At the HSE06, on the structure from r2SCAN level, Al4Gd4O11 (#6) shows an electronic contribution to the relative permittivity at the HSE06 level of 4.83.